With HISS, we obtain for C₂₀H₁₆Br₂ (P1̄) (-0.75% biaxial strain parallel to (001)) a computed direct band gap of 4.675 eV. With DFT (PBEsol), we obtain for Ag₃F₇Hg₂ (I4/mmm) (external pressure of 16 GPa) (remark: doubtful: the gap is so narrow that the bands may be crossed or inverted) a computed direct band gap of 0.058 eV.